Formula	Case	Theory	Remark	F 1s binding energy shift relative to F bonded to Xe in gas-phase XeF2 [eV]	Final-state contribution to the F 1s core-level shift relative to F bonded to Xe in gas-phase XeF2 [eV]
bare, unpassivated (-111) surface of the monoclinic polymorph of HfO2	F atom (bonded to Xe, and to Hf of the surface) of intact adsorbed XeF2, surface coverage 0.76 nm⁻²	r2SCAN ΔSCF on r2SCAN+rVV10 geometries	not checked against measurements; at best metastable, as a reacted form is lower; less sure, as electrons probably drifted into a level that the hole pulls down	-0.46	-1.84